Computed values

formula  system  theory  remark  log10 of the net rate per site in s⁻¹, ignoring competing reactions (150 °C)  log10 of the net rate per site in s⁻¹, ignoring competing reactions (250 °C)  log10 of the net rate per site in s⁻¹, ignoring competing reactions (350 °C)  log10 of the net rate per site in s⁻¹, ignoring competing reactions (450 °C)
amorphous HfO₂ with 6.7×10¹⁴ OH/cm²  reaction SiMe3(NHSiMe3) → SiMe3* + NHSiMe3* (with one of the surface's OH pulled off it and onto the Si, so that the unit has no bond to the surface; SiMe3(NHSiMe3) = hexamethyldisilazane), 1.19 nm² periodic slab, gas held at 10 Pa  transition-state theory on HSE06-D3(BJ)//r²SCAN+rVV10  r2SCAN+rVV10 missed its lab check on sticking probabilities; a product has no bond to the surface, and might desorb; one patch of a glass that a learned potential made; the product can fall back, so it assumes a further step that takes 1 s; with estimated vibrations  -4.3  -6.1  -7.8  -9.0
α-cristobalite SiO2(101) with 4.9 single silanols per nm²  reaction Mo(CO)6 → Mo(CO)5* + CO, 1.63 nm² cell, gas at 10 Pa  transition-state theory on HSE06-D3(BJ)//r²SCAN+rVV10  r2SCAN+rVV10 missed its lab check on sticking probabilities  -9.3  -7.5  -6.2  -5.3